Simulation summary

We ran HSE06 on Be5Te4Se (R3m) (temperature: 300) and found that its κ_L,c (300 K, BTE, HSE06) is 36.80 W m-1 K-1.
When PdAu2Be3 (P4mm) is calculated with r²SCAN, the net magnetization is 0.00 μB/atom.